Calculated properties

| Formula | Symmetry | System | Theory | Remark | Result |
|---|---|---|---|---|---|
| MgV2F12 | R-3 | - | r²SCAN+U+rVV10 | - | bulk elastic modulus 23 GPa |
| PbMg8Cd15Zn8O32 | C2/m | - | r²SCANh | - | enthalpy of formation -1.7 eV per atom |
| ordered AlAs0.2P0.8 | Cmc21 | - | r²SCAN+rVV10 | - | net magnetization 0.0 μB per atom |
| ordered In0.5Al0.5N | I-42d | N monovacancy | a hydrogen-like model (on r²SCAN+rVV10's band mass) | a hydrogen-like estimate | DD-RSH-CAM donor ionization energy 0.03 eV |